First-principles data

Calculations on NH on the (0001) face of low-quartz SiO2 bearing 9.7 geminal silanol groups per nm² (associative (non-dissociative) adsorption at 0.70 nm⁻²) with rev-vdW-DF2//r2SCAN+rVV10 (remark: the same calculation in r2SCAN+rVV10 missed its lab check; at best metastable, as a reacted form is lower in r2SCAN+rVV10) yield an adsorption energy, defined as E(adsorbate/surface) − E(surface) − E(free adsorbate) of -0.69 eV.